Compound & Symmetry & Case & Method & Remark & Result \\
\hline
interstitial O in amorphous InGaZnO4 & - & at a site where it rests at charge 0 as a peroxide ion, with O bonded to Ga at 1.91 Å, In at 2.13 Å, and O bonded to In at 2.19 Å, In at 2.33 Å & DD-PBE0 & a learned potential made the glass; not checked against measurements, and a related check on crystals missed; a single hole may be bound too weakly; one site in one model & (-/0) defect level below the bottom of the conduction band 1.07 eV; (-/0) defect level above the top of the valence band 2.44 eV \\
zinc-blende SiGe & F-43m & N on Si's site, an ordered alloy, in its lowest form at each charge & r²SCAN & not checked against measurements & charge-state +1 relaxation volume, Fermi level pinned to the valence band edge -20.2 Å³; defect relaxation volume in charge state +1 at EF = E_CBM -23.0 Å³; biaxial strain coefficient of the formation energy ((001) plane, tensile strain positive) in charge state +1, Fermi energy at the valence-band maximum 138 meV/%; dE_f/dε (uniaxial stress ∥ [110], tensile ε > 0, q = +1, EF = E_VBM) 67 meV/% \\
graphite(0001) & - & one impact of a neutral 48 eV Ar atom, incident along the normal, on a line that passes 0.70 Å from C at the top and 0.72 Å from C at the top, slab at 0 K, depths below the host's highest atom, negative above it & r2SCAN molecular dynamics & one trajectory, not a mean & instantaneous depth of the bombarding particle 0.9 fs into the trajectory -3.32 Å; instantaneous depth of the bombarding particle 5.1 fs into the trajectory -2.67 Å; instantaneous depth of the bombarding particle 9.4 fs into the trajectory -2.02 Å; instantaneous depth of the bombarding particle 14.1 fs into the trajectory -1.38 Å; instantaneous depth of the bombarding particle 17.3 fs into the trajectory -1.00 Å; instantaneous depth of the bombarding particle 21.5 fs into the trajectory -0.66 Å \\
a free-standing (110) film of 2 cation layers cut from tetragonal (P42/nmc) ZrO2 & - & indexed on a 3.6 × 3.6 × 5.2 Å cell, with 2 H2O taken up on each face per 26 Å² cell & LDA on r2SCAN+rVV10 geometries & not checked against measurements; sensitive to the arrangement of H & abs. face-to-face vacuum-level offset 0.01 eV \\
isolated system of one neutral sulfur atom and one neutral tellurium atom & - & energetically lowest electronic state obtained & scalar-relativistic r2SCAN & - & highest occupied molecular orbital energy at a separation of 1.3 Å -4.00 eV; highest occupied molecular orbital energy at a separation of 1.4 Å -4.15 eV; highest occupied molecular orbital energy at a separation of 1.5 Å -4.33 eV; highest occupied molecular orbital energy at a separation of 1.6 Å -4.55 eV; highest occupied molecular orbital energy at a separation of 1.8 Å -5.01 eV; highest occupied molecular orbital energy at a separation of 2 Å -5.45 eV \\
initially bare bixbyite In2O3(111), after replacing 1.7 O per nm² by S & - & reaction O(surface) + H2S(g) → S(surface) + H2O(g), surface area of 1.78 nm² per cell & (RPA+rSE)@PBEsol//r2SCAN+rVV10 & not checked against measurements & mean differential reaction energy over the range from zero to this coverage -0.98 eV \\
gas-phase reaction TiEt2 → TiEt + Et & - & - & a collision-limit estimate on ωB97M-V//PBE0-D3(BJ) & not checked against measurements; a ground state's spin is unsure & upper bound on log10(k∞/s⁻¹) at 200 °C -6.9; upper bound on log10(k∞/s⁻¹) at 300 °C -2.3; upper bound on log10(k∞/s⁻¹) at 400 °C 0.9 \\
aqueous conversion of [Ti(C2H7O7P2)(OH)(H2O)3]²⁺ (octahedral, singlet, ligand bound by 2 phosphoryl O, protonated at alcohol O and phosphoryl O ×3) to [Ti(C2H8O7P2)(OH)2(H2O)3]²⁺ (octahedral, singlet, ligand bound by 1 phosphoryl O, protonated at alcohol O and phosphoryl O ×4) & - & balanced by liquid water; ligand, in any protonation state: 1-hydroxyethane-1,1-diphosphonate & ωB97M-V/SMD//B3LYP-D4 with no outer waters & not checked against measurements & standard ΔG at 25 °C 22.7 kJ mol⁻¹ \\
PhMe adsorbed on Mo(110) & - & - & rev-vdW-DF2 & - & shortest adsorbate-to-substrate C–Mo bond distance 2.18 Å; maximum C–C bond distance in the adsorbate 1.51 Å \\
monoclinic (P21/c) Hf0.5Zr0.5O2 with Sc on 6.25% of the cation sites and compensating vacancies on 1.56% of the O sites & - & clamped to the polar phase's (001) plane at -3% biaxial strain, in its own lowest orientation, one quasi-random Hf15Zr15Sc2O63 cell & HSE06 on r2SCAN+rVV10 geometries & not checked against measurements & ΔE vs. polar Pca21 film -50.2 meV per formula unit \\
amorphous Ga2O3 & - & O atom (bonded to 3 Ga; 3.67 Å from the defect) at interstitial H (charge -1; as a hydroxyl; nearest metals Ga at 2.4 Å, Ga at 2.7 Å, Ga at 2.8 Å, Ga at 2.9 Å and Ga at 3.1 Å) & LAK on r2SCAN geometries & such values missed their lab check; a learned potential made the glass; metals trap two of the electrons, and in HSE06 such forms are almost never as stable as charge +1 & ¹⁷O quadrupole coupling C_Q (eQV_zz/h) 4.93 MHz \\
wurtzite GaN with 4.17% La on the cation sublattice & - & fully relaxed, single Ga46La2N48 SQS, single domain & GGA-PBEsol & not checked against measurements & 33 component of the piezoelectric stress tensor e 0.83 C m⁻²; 31 component of the piezoelectric stress tensor e -0.45 C m⁻²; 15 component of the piezoelectric stress tensor e -0.35 C m⁻²; thin-film piezoelectric stress constant e31,f (clamped) -0.69 C m⁻² \\
surface reaction HCO_ads → CO_ads + H_ads on single-crystal Ir(111) & - & - & RPBE//rev-vdW-DF2 & - & Ea from the adsorbed reactant 0.36 eV \\
monoclinic As2Se3 & P21/c & Ge on As's site, on the 4e site with 3 Se neighbours at a mean 2.42 Å & r2SCAN+rVV10 & - & net atomic charge of Ge from Bader analysis, defect charge state +1 0.96 e; net atomic charge of Ge from Bader analysis, defect charge state 0 0.79 e; net atomic charge of Ge from Bader analysis, defect charge state -1 0.67 e \\
the gas-phase reaction TeCl(OH) → TeCl + OH & - & - & a collision-limit estimate on PBE0-D3(BJ) & not checked against measurements; spin-orbit coupling is treated only roughly & upper bound on log10(k∞/s⁻¹) at 200 °C -11.9; upper bound on log10(k∞/s⁻¹) at 300 °C -6.9; upper bound on log10(k∞/s⁻¹) at 400 °C -3.4 \\
gaseous TaF3(OH) & - & name: trifluoro(hydroxo)tantalum & binary-encounter-Bethe (BEB) theory on Hartree-Fock orbitals with an ωB97M-V threshold & not checked against measurements; Hartree-Fock's electronic state may differ from DFT's & peak total electron-impact ionisation cross-section 8.10 Å²; energy of the electron-impact ionisation cross-section maximum 110 eV \\
amorphous SiO2 with 4.1 OH/nm² & - & band of the umbrella of CH3 bonded to Si (3 modes per cell) at the reacting site after the step O-H* + SiMe3(OEt) → O-SiMe3* + EtOH, in-plane cell area of 1.5 nm² & rev-vdW-DF2 & such values missed their lab check in r2SCAN+rVV10; one small patch, and a learned potential made the glass; the product may have lower forms & intensity-weighted band center in the harmonic approximation 1245 cm^-1 \\
reaction HMe-amd* → Me-amd* + H* on Sc/Si-terminated ScSi(010) (axes c < a < b) & - & HMe-amd: N,N'-dimethylacetamidine, Me-amd: N,N'-dimethylacetamidinate & harmonic transition-state theory on rev-vdW-DF2 & this method missed its lab check on barriers; the program warned about an electronic state & base-10 logarithm of the forward reaction rate constant in s⁻¹ at 200 °C 11.1; base-10 logarithm of the forward reaction rate constant in s⁻¹ at 300 °C 11.6; base-10 logarithm of the forward reaction rate constant in s⁻¹ at 400 °C 12.0; log10 of the reverse reaction rate per site in s⁻¹ at unit coverages and 300 °C -1.2; log10 of the reactive uptake coefficient per gas-surface collision at T = 300 °C 0.0 \\
interstitial F in amorphous In-Ga-Zn oxide (In:Ga:Zn = 1:1:2) & - & charge -1, as a fluoride ion, with F bonded to Zn at 2.10 Å, In at 2.20 Å, In at 2.44 Å & r²SCAN & a learned potential made the glass & wavenumber of the highest harmonic normal mode of the defect in a frozen host 336 cm^-1; q_Bader of that F -0.81 e \\
Σ77 (645)[11-2] symmetric tilt grain boundary in CsCl-type NiAl & - & - & RPBE & not checked against measurements; a lower structure may exist; may depend on the cell's size & grain boundary energy 0.927 J m⁻² \\
Pca2₁ ZrO2 with Ce on 12.5% of the cation sites, clustered on neighbouring sites & - & Zr28Ce4O64 supercell, cell shape and volume relaxed to zero stress & GGA-PBEsol & - & mean static k value at fixed strain 29.7; static k value along the long a-axis at fixed strain 24.8; static dielectric constant along b at fixed strain 31.3; clamped static relative permittivity along the polar axis c 33.0 \\
gaseous NiCl2(NH3) & - & name: amminedichloronickel & B2GP-PLYP-D3(BJ)//ωB97X-D3(BJ) & the singlet is spin-contaminated, so the true gap may differ much & triplet-to-singlet electronic energy change 0.57 eV \\
gaseous PMe2(NHMe) & - & name: dimethyl(methylamino)phosphine & ωB97X-D3(BJ) & - & Hirshfeld charge on P 0.13 e; stockholder (Hirshfeld) charge on each methyl ligand -0.04 e; Hirshfeld charge on the methylamido ligand -0.05 e \\
dissociative ionization of gas-phase SiHF2 by electron impact to give SiHF⁺ + F + 2e⁻ & - & - & CCSD(T)//ωB97X-D3(BJ) & not checked against measurements & thermodynamic energy threshold E_thr at 0 K 14.68 eV \\